Calculated properties

Compound & Symmetry & Case & Method & Extinction ratio of the wire-grid polariser at a wavelength of 193 nm [dB] & Wire grid polarizer transmission (193 nm) [%] \\
\hline
Nb$_{5}$Ta$_{3}$Al$_{8}$Sr$_{16}$O$_{48}$ & #123 & - & Meep, on r²SCAN with the gap of HSE06 & 49.1 & 27 \\
AgKGeS$_{3}$ & #7 & gap: HSE06, wavelength: 193, period: 100, width: 30, height: 150 & Meep, on r²SCAN with the gap of HSE06 & 41.5 & 26 \\
beta-Ta$_{3}$Ge & - & gap: HSE06, wavelength: 193, period: 100, width: 30, height: 150 & Meep, on r²SCAN & 26.0 & 30 \\
TaFe$_{7}$O$_{12}$ & #9 & - & Meep, on r²SCAN with the gap of HSE06 & 28.8 & 28 \\
CsTi2SbO6 & R3 & gap: G0W0, wavelength: 193, period: 100, width: 30, height: 150 & Meep, on r²SCAN with the gap of G₀W₀@r²SCAN & 29.5 & 21 \\
Pb3HfSn2O9 & P-3 & - & Meep, on r²SCAN+rVV10 with the gap of HSE06 & 51.7 & 27 \\
PdBi$_{3}$Ge$_{2}$Sb$_{3}$O$_{18}$ & #149 & - & Meep, on r²SCAN+rVV10 with the gap of HSE06 & 45.0 & 27 \\
Ag$_{2}$CaS$_{2}$ & #164 & - & Meep, on r²SCAN with the gap of HSE06 & 31.7 & 26 \\
BiAgBaSe$_{3}$ & #11 & - & Meep, on r²SCAN+rVV10 with the gap of HSE06 & 15.3 & 26 \\
VTiHfO$_{6}$ & #102 & - & Meep, on r²SCAN+U with the gap of HSE06 & 39.0 & 28 \\
Mg19Zn8N18 & I4/mmm & gap: HSE06, wavelength: 193, period: 100, width: 30, height: 180 & Meep, on r²SCAN with the gap of HSE06 & 52.1 & 22 \\
zinc-blende cobalt mononitride & - & - & Meep, on r²SCAN & 11.0 & 23 \\
Mg$_{3}$YN$_{3}$ & #194 & gap: G0W0, wavelength: 193, period: 100, width: 30, height: 150 & Meep, on r²SCAN with the gap of G₀W₀@r²SCAN & 33.8 & 26 \\
CaC$_{2}$ (calcium acetylide) & #205 & - & Meep, on r²SCAN with the gap of HSE06 & 37.2 & 23 \\
NbTaAl$_{2}$Sr$_{2}$Ba$_{2}$O$_{12}$ & #47 & - & Meep, on r²SCAN with the gap of HSE06 & 40.1 & 27 \\
Pd$_{2}$MgCa$_{6}$ & #71 & - & Meep, on r²SCAN & 3.3 & 16 \\
Fe5TiO9 & Cc & - & Meep, on r²SCAN with the gap of HSE06 & 31.7 & 28 \\
hawleyite (cadmium sulphide) & - & - & Meep, on r²SCAN with the gap of HSE06 & 37.2 & 19 \\
SrZnOSe & Cmcm & - & Meep, on r²SCAN with the gap of HSE06 & 35.0 & 25 \\
Cd2Te3I2Br2 & P-3m1 & gap: own, wavelength: 193, period: 100, width: 30, height: 150 & Meep, on r²SCAN+D4 & 25.1 & 28 \\
ferberite (FeWO4) & P2/c & - & Meep, on r²SCAN with the gap of HSE06 & 35.8 & 23 \\
Sn$_{2}$ZnCdSb$_{4}$ & #82 & - & Meep, on r²SCAN+rVV10 with the gap of HSE06 & 12.6 & 30 \\
orthorhombic zinc tin nitride & #33 & - & Meep, on r²SCAN with the gap of HSE06 & 35.2 & 27 \\
La$_{2}$HPO$_{2}$ & #44 & - & Meep, on r²SCAN+D4 with the gap of HSE06 & 37.3 & 24 \\